Calculated properties

* CsTi3GaSb4 [P6/mmm]: r2SCAN+rVV10 ΔH<sub>f</sub> -0.42 eV per atom
* YMgAlSiO<sub>6</sub> [Ibca]: DFT (r2SCAN) ΔH<sub>f</sub> -3.34 eV per atom
* ThCo<sub>3</sub> [P6<sub>3</sub>/mmc]: DFT (r2SCAN) ΔH<sub>f</sub> 0.15 eV per atom
* Ir<sub>7</sub>Si<sub>17</sub> [Fm-3m]: DFT (r2SCAN) ΔH<sub>f</sub> -0.44 eV per atom
* RuTeS [Pbca]: r2SCAN+rVV10 ΔH<sub>f</sub> -0.51 eV per atom
* PbZn<sub>2</sub>GeO<sub>6</sub> [R3]: DFT (r2SCAN) ΔH<sub>f</sub> -1.44 eV per atom
* WRe<sub>2</sub>Ge [Fm-3m]: DFT (r2SCAN) ΔH<sub>f</sub> 0.24 eV per atom
* WSi<sub>2</sub>N<sub>4</sub> [P6<sub>3</sub>/mmc]: r2SCAN+rVV10 ΔH<sub>f</sub> -1.15 eV per atom